Within HSE06 hybrid DFT, an O vacancy with 2 La in place of 2 Hf beside it near the interface of orthorhombic HfO2(100) on amorphous SiO2 (offset 0.7 Å from interface no. 1 toward the interior of the orthorhombic HfO<sub>2</sub>) (remark: one site in one model; shallow levels aren't counted; includes a wider rearrangement of the stack) is found to have a stable charge with the Fermi level at the VBM of orthorhombic HfO2 of 0.00 e and a stable charge with the Fermi level at the CBM of orthorhombic HfO2 of -2 e.